Computed values

Compound	Symmetry	Case	Functional	Remark	Result
gaseous ZrCl4(SMe2)	-	name: tetrachloro(dimethyl sulfide)zirconium	binary-encounter-Bethe (BEB) theory on G0W0 levels//ωB97X-D3(BJ)	not checked against measurements	k$_{iz}$ (Maxwellian, T$_{e}$ = 2 eV) 5.6e-16 m³/s; k$_{iz}$ (Maxwellian, T$_{e}$ = 3 eV) 5.3e-15 m³/s; k$_{iz}$ (Maxwellian, T$_{e}$ = 5 eV) 3.8e-14 m³/s; k$_{iz}$ (Maxwellian, T$_{e}$ = 10 eV) 2e-13 m³/s
intermetallic RuAl	No. 221	vacancy-mediated migration of Re, starting from an Re_Ru–V_Ru pair, whose minimum-energy arrangement puts Re on the Al sublattice	r²SCAN	this method missed its lab check; an upper bound	activation energy of diffusion at a fixed vacancy concentration 2.07 eV
reaction SiH$_{3}$Cl* → SiH$_{3}$* + Cl* on Si-terminated NiSi$_{2}$(111) precovered with 5.2 CH$_{2}$CHCH$_{2}$ per nm²	-	1.15 nm² of surface per periodic cell	RPBE//rev-vdW-DF2	the layer has a lower arrangement that the search missed; the surface itself rearranges; the layer rearranges into a higher form than its reference, and a lower one may exist; the search may have missed a lower arrangement of the layer; only an estimate, as no saddle converged	TS energy vs. gas-phase reactant 3.24 eV; transition-state destabilisation relative to the clean surface, both energies referenced to the gas (positive = less stable) 2.34 eV
SiO$_{2}$(101) (α-cristobalite, 4.9 single silanols/nm²)	-	band of the bend of OH bonded to Si (mixed with the Si-O stretch of OH bonded to Si; the lower in wavenumber of 2 such; one mode per cell) at the reacting site before the step O-HfCl3* + tBuOH → O-HfCl2(OtBu)* + HCl (earlier: HfCl4 binds at O-H and loses Cl as HCl), cell covering 1.6 square nanometres	r2SCAN+rVV10	not checked against measurements	infrared band strength per cell for out-of-plane polarisation 98 km/mol
amorphous In-Ga-Zn oxide (In:Ga:Zn = 3:1:1)	-	O atom (bonded to 4 In; to 3 In without the defect; 3.74 Å from the defect) at an O vacancy with one H 3.4 Å away (charge -1; as H on metal; the missing O was bonded to 2 In, 1 Ga and 1 Zn; the metals nearest to the vacant site are In at 1.9 Å, In at 1.9 Å, In at 2.5 Å, Zn at 2.5 Å and Ga at 3.3 Å)	HSE06 on r2SCAN geometries	such values missed their lab check; a learned potential made the glass; metals trap two of the electrons, and in HSE06 such forms are almost never as stable as charge +1	C_Q(¹⁷O) -3.14 MHz
hexagonal GaN	-	complex formed by Ga-site Cd and Ga-site Mn, charge 0, spin 3/2, about Cs symmetry, nucleus: Ga with 4 N at 1.94 to 1.95 Å, 3.22 Å from the atom with the most spin, mean of 2 alike	DD-PBE0 on HSE06 geometries	the isotropic part lacks core polarization	isotropic hyperfine parameter a(⁶⁹Ga) 20.2 MHz; b(⁶⁹Ga) (axial hf term, A∥ = a + 2b) 1.73 MHz
near-interface V_O–H defect in the Al$_{2}$O$_{3}$/GaN(0001) stack	-	depth 2.7 Å in a-Al$_{2}$O$_{3}$ from interface 1 with the Ga face (0001) of GaN	r²SCAN	one site in one model; includes a wider rearrangement of the stack; a lower structure may be missing; not checked against measurements	H binding energy, E$_{F}$ at the bottom of the GaN conduction band, reference interstitial H 5.1 Å into amorphous Al$_{2}$O$_{3}$, positive when bound 0.02 eV
second transition structure in the aqueous cleavage of the Si-N bond of Si(CH$_{3}$)$_{3}$-NHSiH$_{3}$ (a cluster model of SiCN) by OH⁻ in the presence of N(CH$_{3}$)$_{4}$⁺	-	3 further explicit waters, etchant at 1 mol/L, its parts already together, associative path; at this point: Si-N breaks and H transfer	B3LYP-D4/C-PCM	-	interatomic distance r(Si-N) for the bond to the departing group 2.144 Å; imaginary-mode frequency ν$_{i}$ (magnitude) 1104 cm⁻¹
slab of Si(110) whose top-layer atoms are each capped with one H	-	etch step (*Si)(*SiH)2SiH + H2O2(g) → (*SiH)2SiH(OH) + *Si(OH) (H2O2 breaking the Si-Si back bond), computational cell spanning 1.25 nm² in the surface plane	r2SCAN+rVV10	-	shorter of the two new Si-O bond lengths in the product 1.66 Å; Si-O bond length formed in the reaction, product geometry, longer of two 1.68 Å
gas-phase dissociative electron attachment e⁻ + TaCl4(Me-amd) → TaCl3(Me-amd)⁻ + Cl	-	Me-amd: N,N'-dimethylacetamidinato	PBE0-D3(BJ)//ωB97X-D3(BJ)	not checked against measurements; a ground state's spin is unsure	E$_{th}$ (thermochemical, 0 K) 2.88 eV
zircon (O$_{4}$SiZr)	-	Si-site In	r2SCAN with HSE06 band edges	the carriers may be the host's own; a charge may not be stable; the host's gap may be too narrow; this method missed its lab check	E(-1/-3) - E$_{VBM}$ 5.79 eV; E$_{CBM}$ - E(-1/-3) 0.65 eV
TS geometry for migration of atomic oxygen into Pt(111)	-	the least strongly bound of 10.6 O/nm² adsorbed atoms (5 per cell), the others staying on the surface, on the path between its preferred site in the top 2.15 Å and its preferred site 2.15 to 4.3 Å below the surface	rev-vdW-DF2	the layer reconstructs the surface, and other reconstructions may be lower; the saddle leads to a state with a displaced host atom	O height above the topmost atoms of the clean surface -2.35 Å; O–Pt nearest-neighbour distance 2.00 Å; distance d_O–O to the nearest neighbouring O of the overlayer 4.38 Å; net charge on oxygen (Bader partitioning) -0.71 e